Calculated properties

Task: estimate the r2SCAN on HSE06 geometries result for C on O's site next to N on O's site in α-quartz SiO2 in P3221 (charge 0, spin 1/2, about C1 symmetry).
Answer: sum of C atomic spin populations 0.67 electrons, sum of N atomic spin populations 0.17 electrons, sum of O atomic spin populations 0.10 electrons and sum of Si atomic spin populations 0.07 electrons

Task: estimate the r2SCAN on HSE06 geometries result for Os incorporated on the Ga sublattice in InGaZnO₄ in P2/m (ordered Ga/Zn rows, net charge +3, S = 1 spin state, roughly Cs-symmetric).
Answer: sum of Ga atomic spin populations 0.01 electrons, sum of In atomic spin populations 0.01 electrons, sum of O atomic spin populations 0.81 electrons, sum of Os atomic spin populations 1.16 electrons and sum of Zn atomic spin populations 0.01 electrons